First-principles data

r2SCAN+rVV10 gives rhombohedral GeSe (R3m) a wavenumber of the softest optical phonon of 110 cm⁻¹ and a max. Gamma-point phonon frequency (incl. LO/TO splitting) of 202 cm⁻¹.

r2SCAN+rVV10 gives CsPbPSe4 (Pnma) a wavenumber of the softest optical phonon of -33 cm⁻¹ and a max. Gamma-point phonon frequency (incl. LO/TO splitting) of 453 cm⁻¹.